At the r2SCAN with HSE06 band edges level, interstitial Cu in α-quartz SiO2 (remark: a lower state may be missing; less sure for a partly filled d or f shell; an unsure finite-size correction; the host's gap may be too narrow) shows a (+1/+2) double donor level above the valence band of 1.37 eV and a (+1/+2) double donor level below the conduction band of 6.42 eV.